Simulation summary

BaSi6N8 in No. 44, C atom occupying a N lattice site (C(N)) (site 1 of 3), 6.25% C-doped by PBEsol -> total magnetization of the cell 1 μB, maximum local spin moment 0.330 μB
Sc5GaN6 in P-3m1, neutral Sc vacancy (site 3 of 3), 48-atom cell by r2SCAN (remark: doubtful: the moment doesn't fit the electron count, so bands are partly filled on this k-mesh) -> total magnetization of the cell 2.241 μB, maximum local spin moment 0.261 μB